DFT results

compound, case, method, remark, binding energy Eb of the oxygen 1s level with respect to the vacuum level of the surface without adsorbates (calibrated to one measured line) [eV], EB(O 1s) − EB(substrate O 1s) [eV]
amorphous SiO2 with 4.1 OH per nm², "O atom (in a molecule with no bond to the surface; bonded to C; one of 2 alike) of intact adsorbed CoCp(CO)2, coverage 0.69 per nm²", HSE06 ΔSCF on r²SCAN+rVV10 geometries, "its lab check passed, but had no case like this; one small patch, and a learned potential made the glass; the surface is metastable, as it has a lower form", 538.84, 0.67